First-principles data

## FeW3 (110) [Fm-3m, cubic], slab thickness = 8.7 Å
r2SCAN+rVV10 results
work function: 4.94 eV

## MnTa, (110) surface slab, around 13 angstroms thick, outermost manganese swapped out for ruthenium
r2SCAN meta-GGA results
work function: 4.88 eV

## Mo6Nb5Ta (001) [Immm, orthorhombic], slab thickness = 13.5 Å
vdW-DF3-opt1 results
work function: 4.68 eV

## Ta5Mo [P-3m1], (10-10) surface, 4.0 Å film
DFT-LDA results
work function: 3.83 eV

## Ag5Sc6Sn, (001) surface slab, ~7 Å thick ({110} of the parent cubic lattice), outermost Ag replaced by Mg
DFT (PBEsol) results
work function: 4.09 eV

## Pt4CuGa [C2/m], (100) surface, 22.0 Å film
r2SCAN+SOC results
work function: 5.57 eV

## Rh5Ta4 (100) [I4/mmm, tetragonal], slab thickness = 8.4 Å
HSE06 hybrid DFT results
work function: 4.13 eV

## C4Ta2WZr (100) [I-4m2, tetragonal], slab thickness = 8.9 Å
r2SCAN+SOC results
work function: 3.43 eV

## CrN2Ni (110) [I-42d, tetragonal], slab thickness = 6.1 Å
DFT (PBEsol) results
work function: 5.26 eV

## Rh2Pd3 [R-3m], (10-11) surface, 9.4 Å film
mBEEF results
work function: 4.90 eV

## BPd6Zn2 (111) [Fm-3m, cubic], slab thickness = 4.6 Å
BEEF-vdW results
work function: 5.16 eV

## AlCu3Ti2 (010) [Cmmm, orthorhombic], slab thickness = 12.7 Å
r2SCAN meta-GGA results
work function: 3.92 eV

## MoPd5 (10-10) [P-62m, hexagonal], slab thickness = 4.1 Å
N12 results
work function: 4.60 eV

## Al6Cu5Rh (010) [Cmmm, orthorhombic], slab thickness = 18.9 Å
r2SCAN+D3(BJ)-ATM+SOC results
work function: 4.73 eV

## Cu3HfTi (100) [P4/nmm, tetragonal], slab thickness = 7.9 Å
DFT-LDA results
work function: 3.64 eV

## As2CuY2, (11-20) surface slab, thickness t ≈ 8 Å (ordered-cell indices), Li substitution at the outermost Cu sites
r2SCAN meta-GGA results
work function: 2.92 eV